Computed values

Calculations on the (0001) surface of Al2YbGe2 (P-3m1) (d_slab = 6.7 Å) with r²SCAN+SOC yield a workfunction of 4.15 eV.
Calculations on a (110) film of RhNiCuGa (about 8 Å thick, with Au for the outermost Cu) with LDA yield a calculated band gap of 0.00 eV.
With HSE06, we obtain for the B_C defect in Si7C (I-42m) (site fraction 1/8) a calculated largest energy gap near the Fermi level of 0.893 eV and a calculated gap between the highest occupied and lowest unoccupied levels of 0.000 eV.
With r²SCAN, we obtain for InSc2AlO6 (Cm) a mass per unit volume of 4.694 g/cm³, an average nearest-neighbour interatomic distance of 1.979 angstrom, a cell length a of 11.43 angstrom, a unit cell dimension b of 3.116 angstrom, a length of lattice vector c of 6.728 angstrom and a cell angle beta (conventional cell) of 104.7 °.